Simulation summary

## Sb4Se5S (Pmn2_1)
PBE+D3(BJ) results
volume: 26.0 Å³ per atom

## Al4PAs3 (Pmm2), neutral P-site vacancy, 32 atoms/cell
PBE results
net spin moment of the cell: 0.990 μB
largest spin moment on one atom: 0.079 μB